Compound  Space group  Method  Refraction index  n$_{max}$ − n$_{min}$
Nd$_{2}$Ti$_{2}$O$_{7}$ (neodymium dititanate)  P$\bar{1}$  r2SCAN, of the electrons alone, at long wavelengths  2.277  0.123